Calculated properties

compound & case & method & remark & result \\
\hline
a free-standing (100) film of 6 cation layers cut from non-polar orthorhombic (Pbcn) HfO2 & indexed on a 4.9 × 5.7 × 5.2 Å cell, at -1.5% biaxial strain, bare & r2SCAN+rVV10 & not checked against measurements & surface energy γ (mean of both faces, relative to the equally strained crystal) 2.48 J m⁻²; total energy referenced to the zero-strain bulk monoclinic phase (space group P21/c) 873.0 meV per cation; ΔE$_{bulk}$ of the parent crystal at the same strain vs. the strain-free m-phase (P21/c) 129.4 meV per cation; magnitude of the vacuum-level offset between the two faces 0.00 eV \\
a free-standing (010) film of 6 cation layers cut from polar orthorhombic (Pca21) ZrO2 & polar axis c, with 2 × (O replaced by 2 F) on each face per 27 Å² cell & HSE06 on r2SCAN+rVV10 geometries & not checked against measurements; it may have no barrier to the lower form; only metastable & surface energy γ (mean of both faces, relative to the crystal and free HF and H2O at 0 K) -1.00 J m⁻²; total energy referenced to the monoclinic (P21/c) bulk crystal and isolated HF and H$_2$O at T = 0 K -216.2 meV per cation; ΔE per O → 2 F exchange vs. the bare slab (HF in, H$_2$O out, negative if favorable) -2.297 eV; magnitude of the vacuum-level offset between the two faces 1.96 eV; IP − IP_bare (each from the bulk valence band edge and averaged over both faces) 1.28 eV \\
free-standing Hf$_{0.5}$Zr$_{0.5}$O$_2$ slab (parent phase: monoclinic P21/c, orientation: (001), cation layers: 6) & Hf and Zr on alternating planes, each surface covered with 2 HCl per 27 Å² cell & LDA on r2SCAN+rVV10 geometries & not checked against measurements & surface energy γ (mean of both faces, relative to the crystal and free HCl at 0 K) -0.41 J m⁻²; energy with respect to the bulk monoclinic (P21/c) phase and isolated HCl at 0 K -112.1 meV per cation; E(parent bulk) − E(monoclinic P21/c bulk) 0.3 meV per cation; ΔE$_{ads}$ per HCl vs. the bare slab (exothermic if negative) -1.919 eV \\